1. NbZr₂Mg (P4/mmm): r²SCAN unscreened Drude plasma frequency ħω_p 3.71 eV, minimum Drude plasma frequency over polarization directions 3.35 eV, energy of the lowest-lying plasmon 16.39 eV, solar energy absorption of an opaque layer 40 %, light transmittance τv of a 10 nm layer 21 %, hyperbolic bandwidth 0.00 eV